DFT results

Au2TlBiCl6 (R-3, rhombohedral)
functional: DFT-PBEsol
enthalpy of formation: -0.6 eV atom⁻¹

SnGeTe2 (P4/mmm, tetragonal)
functional: LAK
V/N: 32 A^3/atom